Computed values

Q: What does r²SCAN give for the Ca-Mg-Zn-Ga compound CaMg2Zn2Ga2 (R-3m)?
A: The 400–700 nm absorption cross section per volume of a sphere in water in the small-particle limit is 12 μm²/μm³ and the 700–1350 nm absorption cross section per volume of a sphere in water in the small-particle limit is 3.8 μm²/μm³.

Task: estimate the r²SCAN result for the Sc-Cu-Zn compound ScCu3Zn2 (P6_3/mmc).
Answer: 400–700 nm absorption cross section per volume of a sphere in water in the small-particle limit 24 μm²/μm³ and 700–1350 nm absorption cross section per volume of a sphere in water in the small-particle limit 3.8 μm²/μm³

Q: What does r²SCAN give for the Sr-Ag-In compound Sr3Ag2In9 (Immm)?
A: The 400–700 nm absorption cross section per volume of a sphere in water in the small-particle limit is 13 μm²/μm³ and the 700–1350 nm absorption cross section per volume of a sphere in water in the small-particle limit is 3.7 μm²/μm³.

Q: What does r²SCAN give for the Ba-Ni-Cu-Al compound BaNiCuAl5 (Imm2)?
A: The 400–700 nm absorption cross section per volume of a sphere in water in the small-particle limit is 13 μm²/μm³ and the 700–1350 nm absorption cross section per volume of a sphere in water in the small-particle limit is 5.8 μm²/μm³.

Q: What does r²SCAN give for La4Rh7P6 (lanthanum rhodium phosphide) (Im-3m)?
A: The 400–700 nm absorption cross section per volume of a sphere in water in the small-particle limit is 16 μm²/μm³ and the 700–1350 nm absorption cross section per volume of a sphere in water in the small-particle limit is 5.9 μm²/μm³.

Q: What does r²SCAN give for the Ca-Pt-Cu compound Ca2PtCu2 (Immm)?
A: The 400–700 nm absorption cross section per volume of a sphere in water in the small-particle limit is 22 μm²/μm³ and the 700–1350 nm absorption cross section per volume of a sphere in water in the small-particle limit is 9.4 μm²/μm³.

Q: What does r²SCAN give for L11 PtCu (R-3m)?
A: The 400–700 nm absorption cross section per volume of a sphere in water in the small-particle limit is 18 μm²/μm³ and the 700–1350 nm absorption cross section per volume of a sphere in water in the small-particle limit is 3.4 μm²/μm³.

Q: What does r²SCAN give for the Rh-Cu-Zn compound Rh2CuZn8 (Immm)?
A: The 400–700 nm absorption cross section per volume of a sphere in water in the small-particle limit is 21 μm²/μm³ and the 700–1350 nm absorption cross section per volume of a sphere in water in the small-particle limit is 3.6 μm²/μm³.

Q: What does r²SCAN give for HfTiMnIr (F-43m)?
A: The 400–700 nm absorption cross section per volume of a sphere in water in the small-particle limit is 7.3 μm²/μm³ and the 700–1350 nm absorption cross section per volume of a sphere in water in the small-particle limit is 2.5 μm²/μm³.

Task: estimate the r²SCAN result for HfSiAs (P4/nmm).
Answer: 400–700 nm absorption cross section per volume of a sphere in water in the small-particle limit 10 μm²/μm³ and 700–1350 nm absorption cross section per volume of a sphere in water in the small-particle limit 7.2 μm²/μm³

Q: What does r²SCAN give for the Sc-Ta-Ru-Ir compound ScTaRuIr (F-43m)?
A: The 400–700 nm absorption cross section per volume of a sphere in water in the small-particle limit is 10 μm²/μm³ and the 700–1350 nm absorption cross section per volume of a sphere in water in the small-particle limit is 7.1 μm²/μm³.

Task: estimate the r²SCAN result for Pd2Pt3Ge2 (palladium platinum germanide) (C2/m).
Answer: 400–700 nm absorption cross section per volume of a sphere in water in the small-particle limit 18 μm²/μm³ and 700–1350 nm absorption cross section per volume of a sphere in water in the small-particle limit 5.9 μm²/μm³

Q: What does r2SCAN+rVV10 give for Ca2IrSi (calcium iridium silicide) (R3m)?
A: The 400–700 nm absorption cross section per volume of a sphere in water in the small-particle limit is 30 μm²/μm³ and the 700–1350 nm absorption cross section per volume of a sphere in water in the small-particle limit is 13 μm²/μm³.

Task: estimate the r²SCAN result for the Ca-Pt-Cu compound Ca4Pt2Cu (R-3m).
Answer: 400–700 nm absorption cross section per volume of a sphere in water in the small-particle limit 29 μm²/μm³ and 700–1350 nm absorption cross section per volume of a sphere in water in the small-particle limit 7.5 μm²/μm³

Q: What does r²SCAN give for Y5Mo2C7 (yttrium molybdenum carbide) (Cmmm)?
A: The 400–700 nm absorption cross section per volume of a sphere in water in the small-particle limit is 13 μm²/μm³ and the 700–1350 nm absorption cross section per volume of a sphere in water in the small-particle limit is 6.2 μm²/μm³.

Q: What does r²SCAN give for Y2Pd8As (P4/mmm)?
A: The 400–700 nm absorption cross section per volume of a sphere in water in the small-particle limit is 13 μm²/μm³ and the 700–1350 nm absorption cross section per volume of a sphere in water in the small-particle limit is 3.9 μm²/μm³.